amorphous HfO2 surface bearing 6.7 OH groups per nm², reaction Si(nPr)Cl3 → Si(nPr)Cl2* + Cl* (Si(nPr)Cl3 = trichloro(propyl)silane), lateral cell area: 1.19 nm² by r²SCAN+rVV10 (remark: not checked against measurements; one patch of a glass that a learned potential made; other bonds change too) → reaction energy (from the separated reactants to the adsorbed products) -1.77 eV